Simulation summary

According to PET-OMAD-S (machine-learned potential), GaAl4PAs4 [Imm2, orthorhombic] (at 6 GPa) has a lowest optical phonon at the zone centre (negative if imaginary) of 62.02 cm⁻¹.
According to PET-OMat-S (machine-learned potential), Ca2RhCuGa [Imm2, orthorhombic] (at 2 GPa) has a lowest optical phonon at the zone centre (negative if imaginary) of 99.05 cm⁻¹.
According to rigid-ion Morse (force field), thortveitite-type scandium pyrogermanate [C2/m, monoclinic] (+1.5% biaxial strain in the (100) plane) has a lowest optical phonon at the zone centre (negative if imaginary) of 120.8 cm⁻¹.
According to N12, hcp ruthenium [P63/mmc, hexagonal] has a lowest optical phonon at the zone centre (negative if imaginary) of 195.2 cm⁻¹.
At the GGA-PBEsol level, FeAgO4 [I-4, tetragonal] shows a lowest optical phonon at the zone centre (negative if imaginary) of 102.4 cm⁻¹.
According to r²SCAN, SnGe5C2 [R3m, rhombohedral] (+1.5% biaxial strain in the (0001) plane) has a lowest optical phonon at the zone centre (negative if imaginary) of 52.19 cm⁻¹.
At the GGA-PBEsol level, In4NP3 [Pmm2, orthorhombic] shows a lowest optical phonon at the zone centre (negative if imaginary) of 57.27 cm⁻¹.
According to r²SCAN, TaNb3As2P2 [Cm, monoclinic] (-1.2% biaxial strain in the (001) plane) has a lowest optical phonon at the zone centre (negative if imaginary) of 137.5 cm⁻¹.